Simulation summary

compound  space group  case  method  result
MoReN$_2$O$_2$  Pc  -  CHGNet 0.3.0 (machine-learned potential)  lowest q = 0 optical phonon frequency ν$_{opt}$ (minus sign if imaginary) 82.32 cm⁻¹
Al$_5$P$_3$As$_2$  I$\bar{4}$m2  -1.5% biaxial strain in the (110) plane  r²SCAN  lowest q = 0 optical phonon frequency ν$_{opt}$ (minus sign if imaginary) 88.20 cm⁻¹; average electronic part of the relative permittivity 7.645; static refractive index n(0) averaged over directions 2.765